Computed values

## YGa3O6 (P21/c)
r2SCAN meta-GGA results
calculated bandgap: 4.11 eV